Simulation summary

* otherwise H-passivated Si(001)-(2×1) surface, band of the symmetric Ge-H stretch of GeH3 bonded to Ge (one mode per cell) at the reacting site after the step Ge2H6(g) → Ge2H5* + H* (at the two atoms of one dimer (bare Ge and bare Ge)), 2.4 nm² surface cell: rev-vdW-DF2 (remark: the product may have lower forms) harmonic wavenumber 2040 cm-1
* ZB InP, H interstitial next to a P-on-In antisite, charge +1, C3v symmetry, local vibrational mode: the 3rd highest of 9 found about its light atoms, 2-fold degenerate: DFT (r2SCAN) (remark: further local modes may be missing) harmonic wavenumber 380 cm-1, harmonic wavenumber (64-site cell, one k-point) 382 cm-1
* hydroxylated m-HfO2(-111) (2.3 terminal OH and 2.3 μ-OH per nm²), band of the antisymmetric Mo-C stretch of C bonded to Mo and O (the lower in wavenumber of 2 such; 2 modes per cell) at the reacting site after the step Mo(CO)6 → Mo(CO)5* + CO, 1.3 nm² surface cell: rev-vdW-DF2 (remark: such values missed their lab check in r2SCAN+rVV10; the product may have lower forms) harmonic wavenumber (intensity-weighted mean) 362 cm-1
* Ir(111) surface with a (2×2) overlayer of O in fcc hollows at 0.25 ML coverage, band of the C-C stretch of CH bonded to two C and Pt (mixed with the scissor of CH2 bonded to C and Ir; the lower in wavenumber of 2 such; one mode per cell) at the reacting site after the step Pt(MeCp)Me3 → C9H15Pt* + H* (Pt(MeCp)Me3 dissociates at a C-H bond of the ring's methyl), 1.0 nm² surface cell: r2SCAN+rVV10 (remark: such values missed their lab check in r2SCAN+rVV10; the product may have lower forms) harmonic wavenumber 1420 cm-1